First-principles data

BaCu2O4 [P2/m] was studied in DFT (r2SCAN), where its volume equals 15.7 Å3/atom.
Within DFT (r2SCAN), W2Al3Si [C222_1] is found to have a volume of 14.6 Å3/atom.